Calculated properties

r²SCAN+rVV10 run on trigonal In₄GaB₃Sb₈ in #156 (remark: doubtful: it includes the strain energy of another functional's geometry) finished: energy relative to the composition-weighted average of InBSb₂ and InGaSb₂ in their P3m1 forms = 1.352 meV atom⁻¹